Y3Sc2InN6 (No. 65); DFT-HSE06; volume 13.2 Å³/atom
Pb3SeTe2 (No. 164); DFT (LDA); volume 30.3 Å³/atom